Computed values

compound	case	functional	remark	result
amorphous SiO2 surface with 4.1 OH groups per square nanometer	reaction O-H* + O-Ta(NtBu)(NMe2)2* → (O)2Ta(NtBu)(NMe2)* + HNMe2 (later ligand exchange; following O-H* + Ta(NtBu)(NMe2)3 → O-Ta(NtBu)(NMe2)2* + HNMe2; the grafted Ta is bonded to one O of the surface), slab area 1.45 nm² per cell	transition-state theory on RPBE//r²SCAN+rVV10	r2SCAN+rVV10 missed its lab check on barriers; may be largely strain; one patch of a glass that a learned potential made	log_10 of the elementary rate constant k in s⁻¹ for passage over the barrier at T = 100 °C 8.9; log_10 of the elementary rate constant k in s⁻¹ for passage over the barrier at T = 200 °C 9.5; log_10 of the elementary rate constant k in s⁻¹ for passage over the barrier at T = 300 °C 9.9; log_10 of the elementary rate constant k in s⁻¹ for passage over the barrier at T = 400 °C 10.2
NH2/NH-terminated β-Si3N4(0001) (6.0 NH2/nm², 6.0 NH/nm²)	etch step (*N)2(*NH)SiF + HF(g) + H2O(g) → (*N)2SiF2···*NH2 + H2O(g) (HF adding across the Si-N back bond (to *NH), with H2O as the proton's relay; biaxially strained by -2%), supercell cross-section 1.44 nm²	transition-state theory on HSE06-D3(BJ)//r²SCAN+rVV10	r2SCAN+rVV10 missed its lab check on barriers; other bonds change too; the products lie above the transition state	base-10 logarithm of the first-order rate constant in s⁻¹ for reaction of the adsorbed reactant at 25 °C -11.8; base-10 logarithm of the first-order rate constant in s⁻¹ for reaction of the adsorbed reactant at 250 °C -1.5; base-10 logarithm of the first-order rate constant in s⁻¹ for reaction of the adsorbed reactant at 600 °C 4.0
Ge(111), with one H on each top Ge atom	etch step (*Ge)GeCl3 → *GeCl + GeCl2(g) (GeCl2 leaving), 1.25 nm² cell	transition-state theory on RPBE//r²SCAN+rVV10	r2SCAN+rVV10 missed its lab check on barriers	log10 rate constant for passage through the transition state (s⁻¹, T = 25 °C) -3.0; log10 rate constant for passage through the transition state (s⁻¹, T = 250 °C) 3.8; log10 rate constant for passage through the transition state (s⁻¹, T = 600 °C) 7.4
hydroxylated α-Al2O3(0001), with 15.3 bridging OH per nm²	reaction O-AlMe(OiPr)* + O3 → O-AlMe(OCMe2-OOOH)* (oxidant's insertion; following O-H* + AlMe2(OiPr) → O-AlMe(OiPr)* + CH4; the grafted Al is bonded to one O and one OH of the surface), 1.37 nm² cell	transition-state theory on RPBE//r²SCAN+rVV10	not checked against measurements; a barrierless path may exist; a higher saddle may lie on the way; a lower path may exist; a spin crossing wasn't calculated; an electron probably moves on adsorption; its electronic state is in doubt; one determinant describes ozone poorly; the surface has already gained unpaired spins	log₁₀ of the first-order rate constant for reaction from the adsorbed state, in s⁻¹, at 100 °C 8.3; log₁₀ of the first-order rate constant for reaction from the adsorbed state, in s⁻¹, at 200 °C 9.2; log₁₀ of the first-order rate constant for reaction from the adsorbed state, in s⁻¹, at 300 °C 9.9; log₁₀ of the first-order rate constant for reaction from the adsorbed state, in s⁻¹, at 400 °C 10.3
hydroxylated anatase TiO2(001) (4.7 terminal OH nm⁻²)	reaction OH* + N2H4 → NHNH2* + H2O (surface group's replacement), periodic surface cell, 1.28 nm²	transition-state theory on rev-vdW-DF2//r²SCAN+rVV10	not checked against measurements; a barrierless path may exist; the products lie above the transition state	log₁₀ of the first-order rate constant for reaction from the adsorbed state, in s⁻¹, at 300 °C 7.4; log₁₀ of the first-order rate constant for reaction from the adsorbed state, in s⁻¹, at 400 °C 8.2
otherwise unpassivated GaSb(110) surface	reaction Al(CH3)2* → AlCH3* + CH3* (decomposition of an adsorbed fragment; the group's CH3 moves to a surface Ga atom that is bonded to its site, and its Al atom bonds to a surface Ga atom that is bonded to its site) at two bonded surface atoms (Ga-CH3 and Sb-Al(CH3)2), periodic surface cell, 1.58 nm²	transition-state theory on r²SCAN+rVV10	this method missed its lab check on barriers; the surface rearranged as it relaxed	log k (base 10, s⁻¹) relative to the beginning of the reaction pathway, T = 400 °C 7.8; log k (base 10, s⁻¹) relative to the beginning of the reaction pathway, T = 550 °C 8.6; log k (base 10, s⁻¹) relative to the beginning of the reaction pathway, T = 700 °C 9.2
bare p(2×2)-reconstructed Si0.5Ge0.5(100) with buckled dimers	etch step (*Ge)(*GeCl)(*Si)SiCl → (*Ge)(*Si)SiCl2 + *Ge (Cl moving from its neighbour; once the site has reacted with 1 Cl2), supercell cross-section 1.22 nm²	transition-state theory on HSE06-D3(BJ)//r²SCAN+rVV10	r2SCAN+rVV10 missed its lab check on barriers; one random arrangement of the alloy	log10 rate constant for passage through the transition state (s⁻¹, T = 25 °C) -9.1; log10 rate constant for passage through the transition state (s⁻¹, T = 250 °C) 0.4; log10 rate constant for passage through the transition state (s⁻¹, T = 600 °C) 5.4
bare monoclinic HfO2(-111)	reaction MeOH → OMe* + H* (dissociative adsorption), 1.31 nm² cell	transition-state theory on rev-vdW-DF2//r²SCAN+rVV10	r2SCAN+rVV10 missed its lab check on barriers	log10 of the first-order rate constant in s⁻¹ for barrier crossing from the adsorbed state at 100 °C 10.9; log10 of the first-order rate constant in s⁻¹ for barrier crossing from the adsorbed state at 200 °C 11.2; log10 of the first-order rate constant in s⁻¹ for barrier crossing from the adsorbed state at 300 °C 11.4; log10 of the first-order rate constant in s⁻¹ for barrier crossing from the adsorbed state at 400 °C 11.6
otherwise H-covered diamond(001)-2×1	reaction F* + H* → HF(g) (recombinative desorption) at the two atoms of one dimer (C-F and C-H), periodic surface cell, 1.01 nm²	transition-state theory on ωB97M-V//r²SCAN+rVV10 with a CCSD(T) cluster correction	r2SCAN+rVV10 missed its lab check on barriers	log10 of the rate coefficient for crossing the barrier, in s⁻¹, at 700 °C -3.7; log10 of the rate coefficient for crossing the barrier, in s⁻¹, at 900 °C -0.5; log10 of the rate coefficient for crossing the barrier, in s⁻¹, at 1100 °C 1.8
clean (111) surface of Pt	reaction Me* → CH2* + H* (ligand's decomposition on a metal; following CH4 → Me* + H), periodic surface cell, 1.07 nm²	transition-state theory on r²SCAN+rVV10	its electronic state is in doubt	log10 of the rate coefficient for crossing the barrier, in s⁻¹, at 100 °C 3.8; log10 of the rate coefficient for crossing the barrier, in s⁻¹, at 200 °C 5.5; log10 of the rate coefficient for crossing the barrier, in s⁻¹, at 300 °C 6.6; log10 of the rate coefficient for crossing the barrier, in s⁻¹, at 400 °C 7.4
Br-covered Ta(110) (3.3 Br atoms per nm² on the terrace)	etch step *TaBr + *Br → TaBr2(g) (the Ta is an adatom, and takes Br from the terrace), 1.23 nm^2 surface supercell	transition-state theory on RPBE//r²SCAN+rVV10	not checked against measurements; its electronic state is in doubt; the products lie above the transition state; the saddle may be that of another motion	log10 of the rate coefficient for barrier crossing in s⁻¹ at 25 °C 4.6; log10 of the rate coefficient for barrier crossing in s⁻¹ at 250 °C 8.1; log10 of the rate coefficient for barrier crossing in s⁻¹ at 600 °C 10.0
(2×1) Si(100) with F on every dimer atom, one each	etch step (*Si)GeF3 → *SiF + GeF2(g) (GeF2 leaving; once the site has reacted with 2 F2; Ge in place of the reacting Si atom), 1.18 nm^2 surface supercell	transition-state theory on HSE06-D3(BJ)//r²SCAN+rVV10	r2SCAN+rVV10 missed its lab check on barriers	log10 of the rate coefficient for barrier crossing in s⁻¹ at 25 °C -7.0; log10 of the rate coefficient for barrier crossing in s⁻¹ at 250 °C 1.6; log10 of the rate coefficient for barrier crossing in s⁻¹ at 600 °C 6.2
adsorbate-free InP(110)	etch step *InCl2 + Cl2(g) → *InCl2-Cl + Cl (on 1 P), where Cl is shared with In (Cl2 splitting its Cl-Cl bond; once the site has reacted with 2 Cl2), 1.47 nm^2 surface supercell	transition-state theory on ωB97M-V//r²SCAN+rVV10	not checked against measurements; a barrierless path may exist; a higher saddle may lie on the way; a lower path may exist; the reference surface relaxed to a lower form; the saddle covers only a later part of the step	log10(k [s⁻¹]) from the initial minimum at 25 °C -4.0; log10(k [s⁻¹]) from the initial minimum at 250 °C 3.0; log10(k [s⁻¹]) from the initial minimum at 600 °C 6.8
otherwise hydrogen-covered germanium (001)-(2×1) surface	reaction Cl* + H* → HCl(g) (recombinative desorption) at facing atoms of two dimer rows (Ge-Cl and Sn-H), periodic surface cell, 2.56 nm²	transition-state theory on HSE06-D3(BJ)//r²SCAN+rVV10	r2SCAN+rVV10 missed its lab check on barriers; the products lie above the transition state	log10 of the rate coefficient for crossing the barrier, in s⁻¹, at 300 °C -3.9; log10 of the rate coefficient for crossing the barrier, in s⁻¹, at 400 °C -1.3; log10 of the rate coefficient for crossing the barrier, in s⁻¹, at 500 °C 0.6
hydroxylated hexagonal La2O3(0001), with 10.0 OH per nm²	reaction O-H* + O-Zr(NMe2)3* → (O)2Zr(NMe2)2* + HNMe2 (later ligand exchange; following O-H* + Zr(NMe2)4 → O-Zr(NMe2)3* + HNMe2; the grafted Zr is bonded to one O and two OH of the surface), 1.20 nm² cell	transition-state theory on rev-vdW-DF2//r²SCAN+rVV10	r2SCAN+rVV10 missed its lab check on barriers	log10 of the rate coefficient for crossing the barrier, in s⁻¹, at 100 °C 11.1; log10 of the rate coefficient for crossing the barrier, in s⁻¹, at 200 °C 11.5; log10 of the rate coefficient for crossing the barrier, in s⁻¹, at 300 °C 11.7; log10 of the rate coefficient for crossing the barrier, in s⁻¹, at 400 °C 11.8
otherwise clean GaAs(110)	reaction H* + H* → H2(g) (recombinative desorption) at two bonded surface atoms (Ga-H and N-H), 1.35 nm² cell	transition-state theory on RPBE//r²SCAN+rVV10	r2SCAN+rVV10 missed its lab check on barriers	log10 of the rate coefficient for crossing the barrier, in s⁻¹, at 400 °C -0.4; log10 of the rate coefficient for crossing the barrier, in s⁻¹, at 550 °C 2.1; log10 of the rate coefficient for crossing the barrier, in s⁻¹, at 700 °C 3.9
amorphous Si2N2O with 1.7 NH2, 3.4 OH and 3.4 NH per nm²	etch step (*NH)(*O)SiF2 + H2O(g) → (*NH)SiF2(OH) + *OH (H2O breaking the Si-O back bond; once the site has reacted with 1 HF), at the Si that starts bonded to F at 1.58, F at 1.60, O at 1.62 and N at 1.68 Å, whose 1.62 Å bond breaks, 1.18 nm² cell	transition-state theory on HSE06-D3(BJ)//r²SCAN+rVV10	r2SCAN+rVV10 missed its lab check on barriers; a higher saddle may lie on the way; its edge-sharing tetrahedra may be unusually reactive; one patch of a glass that a learned potential made; one site of one small amorphous model; the surface is metastable, as it has a lower form	base-10 logarithm of the first-order rate constant in s⁻¹ for reaction of the adsorbed reactant at 25 °C -17.9; base-10 logarithm of the first-order rate constant in s⁻¹ for reaction of the adsorbed reactant at 250 °C -5.0; base-10 logarithm of the first-order rate constant in s⁻¹ for reaction of the adsorbed reactant at 600 °C 1.8
otherwise unpassivated GaP(110) surface	reaction In(CH3)2* → InCH3* + CH3* (decomposition of an adsorbed fragment; the group's CH3 moves to a surface Ga atom that is three or more bonds from its site, and its In atom bonds to a surface Ga atom that is three or more bonds from its site) at two bonded surface atoms (Ga-CH3 and P-In(CH3)2), periodic surface cell, 1.25 nm²	transition-state theory on rev-vdW-DF2//r²SCAN+rVV10	r2SCAN+rVV10 missed its lab check on barriers	log10 of the rate coefficient for crossing the barrier, in s⁻¹, at 400 °C 8.6; log10 of the rate coefficient for crossing the barrier, in s⁻¹, at 550 °C 9.2; log10 of the rate coefficient for crossing the barrier, in s⁻¹, at 700 °C 9.6
(10-10)-oriented GaN functionalized with a single NH2 at every surface Ga site and a single H at every surface N site	reaction N-Ga(NMe2)2* + NH3 → N-Ga(NH2)(NMe2)* + HNMe2 (co-reactant's ligand exchange; following N-H* + Ga(NMe2)3 → N-Ga(NMe2)2* + HNMe2; the grafted Ga is bonded to one NH and one NH2 of the surface), slab area 0.99 nm² per cell	transition-state theory on r²SCAN+rVV10	this method missed its lab check on barriers; a higher saddle may lie on the way; the products lie above the transition state	log10 of the first-order rate constant in s⁻¹ for barrier crossing from the adsorbed state at 300 °C 6.1; log10 of the first-order rate constant in s⁻¹ for barrier crossing from the adsorbed state at 400 °C 7.0
bare surface of amorphous InGaZnO4	reaction N2H4 → NHNH2* + H* (dissociative adsorption), slab area 1.16 nm² per cell	transition-state theory on rev-vdW-DF2//r²SCAN+rVV10	r2SCAN+rVV10 missed its lab check on barriers; a lower path may exist; one patch of a glass that a learned potential made	log10 of the first-order rate constant in s⁻¹ for barrier crossing from the adsorbed state at 100 °C 1.4; log10 of the first-order rate constant in s⁻¹ for barrier crossing from the adsorbed state at 200 °C 3.9; log10 of the first-order rate constant in s⁻¹ for barrier crossing from the adsorbed state at 300 °C 5.5; log10 of the first-order rate constant in s⁻¹ for barrier crossing from the adsorbed state at 400 °C 6.6
otherwise clean GaAs(110) at ε∥ = −1.5%	reaction H* + H* → H2(g) (recombinative desorption) at two bonded surface atoms (Ga-H and As-H), periodic surface cell, 1.31 nm²	transition-state theory on HSE06-D3(BJ)//r²SCAN+rVV10	r2SCAN+rVV10 missed its lab check on barriers; a higher saddle may lie on the way	log10 of the rate coefficient for crossing the barrier, in s⁻¹, at 400 °C 3.0; log10 of the rate coefficient for crossing the barrier, in s⁻¹, at 550 °C 4.8; log10 of the rate coefficient for crossing the barrier, in s⁻¹, at 700 °C 6.1